{"compound": "Hf2Nb2CN3", "space_group": "P4/mmm", "system": "neutral Nb vacancy, 32-atom cell", "method": "DFT (PBEsol)", "electronic DOS in a window of about ±0.4 eV centered on the Fermi energy [states/eV per atom]": 0.342}
{"compound": "CsAuTe", "space_group": "Pmma", "system": "neutral Au-on-Cs antisite, 24-atom cell", "method": "DFT (PBEsol)", "calculated largest spacing between adjacent energy levels near the Fermi level [eV]": 1.175, "calculated E_LUMO − E_HOMO [eV]": 1.175}
{"compound": "BeAg2I4 (101) surface", "space_group": "I-42m, No. 121", "system": "16.7 Å thick", "method": "HSE06 hybrid DFT", "calculated band gap Eg [eV]": 3.77}
{"compound": "MnCr2TeO8", "space_group": "Cmmm", "system": "neutral Mn-on-Cr antisite, 24-atom cell", "method": "r2SCAN meta-GGA", "remark": "not the ground state", "electronic DOS in a window of about ±0.4 eV centered on the Fermi energy [states/eV per atom]": 0.195, "total spin magnetic moment of the cell [μ_B]": 19, "largest local magnetic moment (spin contribution) [μ_B]": 3.103}
{"compound": "Mg2Pb2Se3Te", "space_group": "P1", "system": "(010) surface, 8.3 Å film", "method": "MS1", "VBM depth below vacuum [eV]": 4.89}
{"compound": "Sc10Ga3Sb3", "space_group": "P-62m, No. 189", "system": "neutral missing Sc atom (next to 3 Ga, 3 Sb and 8 Sc), simulation box of 32 atoms", "method": "HSE06 hybrid DFT", "electronic DOS in a window of about ±0.4 eV centered on the Fermi energy [states/eV per atom]": 0.463}
{"compound": "Mg2RuGa3", "space_group": "R-3m, No. 166", "method": "r2SCAN meta-GGA", "electronic DOS in a window of about ±0.4 eV centered on the Fermi energy [states/eV per atom]": 0.377}
{"compound": "4Hb-TaS2", "space_group": "P63/mmc, No. 194", "system": "Na at the Ta position (site 2 of 2), substituted fraction x = 1/12", "method": "rVV10", "substitution energy E_sub [eV]": 2.82}
{"compound": "Ti6CoRu7Al2", "space_group": "C2, No. 5", "method": "PET-OMat-S (machine-learned potential)", "ΔHf [eV/atom]": -0.74}
{"compound": "Y2CF2 (11-20) surface", "space_group": "P-3m1, No. 164", "system": "10.9 Å thick", "method": "WC", "VBM depth below vacuum [eV]": 2.66}
{"compound": "Ti3V2N4", "space_group": "C2/m, No. 12", "method": "vdW-DF3-opt1", "remark": "doubtful: it includes the strain energy of another functional's geometry", "ΔHf [eV/atom]": -1.71}
{"compound": "Ba2Pd4As3Bi", "space_group": "C222, No. 21", "system": "Cu at the Pd position (site 2 of 3), substituted fraction x = 1/12", "method": "PET-OMAD-S (machine-learned potential)", "substitution energy E_sub [eV]": 0.63}
{"compound": "MoPd8 (110) surface", "space_group": "I4/mmm, No. 139", "system": "11.6 Å thick", "method": "TM", "calculated band gap Eg [eV]": 0.00}
{"compound": "InAt3", "space_group": "C2/m, No. 12", "method": "rVV10", "remark": "doubtful", "effective mass of electrons [m₀]": 0.08}
{"compound": "Mg3MoN3 (001) surface", "space_group": "Cmcm, No. 63", "system": "6.7 Å thick", "method": "DFT (PBEsol)", "electronic DOS in a window of about ±0.2 eV centered on the Fermi energy [states/eV per atom]": 0.275}
{"compound": "Ru4NiPt3Al8", "space_group": "I4/mmm", "method": "r2SCAN-L", "electronic DOS in a window of about ±0.4 eV centered on the Fermi energy [states/eV per atom]": 0.215}
{"compound": "Sc2Mn2FeCo3C2", "space_group": "Fmmm, No. 69", "method": "DFT (PBEsol)", "bulk elastic modulus [GPa]": 212}
{"compound": "V4PdAu3Ni16", "space_group": "P-43m, No. 215", "method": "PET-OMat-S (machine-learned potential)", "G_Hill [GPa]": 92.79, "Hill Young's modulus EH [GPa]": 239.2, "ω_max(Γ) of the simulation cell [1/cm]": 425.7, "mixing enthalpy with respect to F-43m VPdNi4 and F-43m VAuNi4 [meV per atom]": -2.008, "ν (Hill average)": 0.289, "aggregate compressional wave velocity VP [km s⁻¹]": 5.465}
{"compound": "SrMg2F6", "space_group": "P-31m, No. 162", "method": "DD-r2SCANH", "calculated largest spacing between adjacent energy levels near the Fermi level [eV]": 13.15, "calculated E_LUMO − E_HOMO [eV]": 13.15}
{"compound": "LaCuZnGa2 (100) surface", "space_group": "I-4m2, No. 119", "system": "4.3 Å thick", "method": "DFT-LDA", "WF [eV]": 4.09}
{"compound": "Ti3Co2Cu", "system": "(110) slab, ~8 Å thick, outermost Co replaced by Rh", "method": "DFT (PBEsol)", "magnetic moment [μ_B/atom]": 0.05}
{"compound": "TiMoSeTe3", "space_group": "P-1", "system": "neutral Se vacancy, 24-atom cell", "method": "DFT-LDA", "remark": "doubtful: the average over energy may be far from the value at the Fermi level itself, and can even change the other way", "electronic DOS in a window of about ±0.4 eV centered on the Fermi energy [states/eV per atom]": 0.563}
{"compound": "La2Ti2SiO9", "space_group": "C2/m, No. 12", "system": "Ce at the La position (19-fold site), substituted fraction x = 1/4", "method": "DD-r2SCANH", "calculated largest spacing between adjacent energy levels near the Fermi level [eV]": 2.785, "total spin magnetic moment of the cell [μ_B]": 1, "largest local magnetic moment (spin contribution) [μ_B]": 0.965}
{"compound": "In4Se3S", "space_group": "P3m1, No. 156", "method": "HSE06 hybrid DFT", "calculated largest spacing between adjacent energy levels near the Fermi level [eV]": 1.265, "calculated E_LUMO − E_HOMO [eV]": 1.265}
{"compound": "InAlTe2", "space_group": "R3m", "system": "(11-20) surface, 6.1 Å film", "method": "BEEF-vdW", "VBM depth below vacuum [eV]": 4.84}
{"compound": "Pb2SeO4F2", "space_group": "C2/c", "method": "SevenNet-0 (machine-learned potential)", "G_Hill [GPa]": 12.08, "Hill Young's modulus EH [GPa]": 33.41, "ν (Hill average)": 0.383, "aggregate compressional wave velocity VP [km s⁻¹]": 3.034, "vt (polycrystal) [km s⁻¹]": 1.322, "elastic-constant Debye temperature TD [K]": 176.8}
{"compound": "Sn2PtS6", "space_group": "C2/m, No. 12", "system": "two-dimensional structure, 2L", "method": "r2SCAN+D3(BJ)", "EA [eV]": 4.87}
{"compound": "Fe4IrAl5", "space_group": "P4/mmm, No. 123", "method": "HISS", "remark": "doubtful: the run may have ended in a false, metastable or unconverged electronic or spin state", "electronic DOS in a window of about ±0.2 eV centered on the Fermi energy [states/eV per atom]": 0.217, "spin polarisation in the vicinity of the Fermi level [%]": -5.99, "largest local magnetic moment (spin contribution) [μ_B]": 2.571}
{"compound": "CaZnGe (10-10) surface", "space_group": "P-62m, No. 189", "system": "17.9 Å thick", "method": "HSE06 hybrid DFT", "calculated band gap Eg [eV]": 0.00}
{"compound": "Cr7Se8", "space_group": "C2/m", "method": "HSE06 hybrid DFT", "largest local magnetic moment (spin contribution) [μ_B]": 3.553}
{"compound": "Ba2PdPH (010) surface", "space_group": "P21/m, No. 11", "system": "8.8 Å thick", "method": "N12-SX", "VBM depth below vacuum [eV]": 2.66}
{"compound": "FeNi4Al (100) surface", "space_group": "C2/m, No. 12", "system": "3.8 Å thick", "method": "PBEsol+SOC", "magnetic moment [μ_B/atom]": 0.81}